Calculated properties

When Rb2LiBP2 in C2/m is calculated with r2SCAN+rVV10, the lithium electric field gradient (Vzz) is 0.091 ×10²¹ V/m², the ηQ(Li) is 0.92, the modulus of the lithium nuclear quadrupole coupling e²Qq/h is 0.088 MHz and the highest Li NQR frequency is 0.050 MHz.
When PtScGe in No. 186 is calculated with r²SCAN, the CIE L* is 73, the redness (a*) is -3, the b* coordinate in CIELAB colour space is -2 and the CIELAB chroma C* is 4.
When the 193Ir Mössbauer spectrum of K2NaIrF6 in Fm-3m is calculated with r²SCAN, the iridium isomer shift referenced to metallic iridium is -3.01 mm/s and the Ir Mössbauer ΔEQ is 0.00 mm/s.
We ran r²SCAN on MgFeRh4Zn2 in P4/mmm (remark: metallic, and in good metals electrons carry most of the heat) and found that its Pugh's ratio B/G is 2.16, its longitudinal speed of sound is 5.52 km/s, its shear sound velocity is 2.96 km/s, its Debye-averaged speed of sound is 3.30 km/s, its Debye temperature TD is 412 K and its lower limit of lattice thermal conductivity is 1.1 W/(m K).